cubic LiAu2Sn [Fm-3m, No. 225] by mBEEF → density of states within about 0.2 eV of the Fermi level 0.264 states/eV per atom
monoclinic MgAg2SnSSe3 [Cm, No. 8] by r2SCAN+SOC → computed smallest direct gap 0.538 eV
trigonal ordered Hf0.5Ti1.5SnC3 [P3m1, No. 156] by DFT (LDA) → computed smallest direct gap 1.026 eV
triclinic ordered Si1.5Ge0.5N2O [P1, No. 1] by SevenNet-0 (machine-learned potential) → volume 12.6 Å³/atom